hexagonal Sr2RuGa3 [No. 194] by hybrid DFT (HSE06) (remark: doubtful: it includes the strain energy of another functional's geometry) → formation energy per atom -0.38 eV atom⁻¹
tetragonal TaNb2W3 [No. 123], (1 0 1)-oriented surface, 12.2 Å thick by HSE03 → electron work function 3.75 eV